InOCl in Pmmn
functional: DFT-r2SCAN
valence-band-edge weight projected onto oxygen p orbitals: 87 %

monoclinic NaNiO2
functional: DFT-r2SCAN
valence-band-edge weight projected onto oxygen p orbitals: 60 %

Ba7O4I6 in C2/m
functional: r²SCAN+rVV10
valence-band-edge weight projected onto oxygen p orbitals: 82 %

Ra5Bi2O9Cl2 in R-3m
functional: DFT-r2SCAN
valence-band-edge weight projected onto oxygen p orbitals: 96 %